| formula | space group | theory | ΔE_f [eV/atom] |
|---|---|---|---|
| tetragonal zircon BiVO₄ | I4₁/amd, #141 | mBEEF | -2.11 |